* ZnGa2Po3Te (Cm): DFT-HSE06 (remark: doubtful: it includes the strain energy of another functional's geometry) excess enthalpy over a mechanical mixture of Fmm2 ZnGa₂Po₄ and Fmm2 ZnGa₂Te₄ 0.827 meV per atom